Simulation summary

LiO4I (space group I41/a, no. 88), freestanding sheet, 5 layers by PBE0@PBE => CBM depth below vacuum 5.82 eV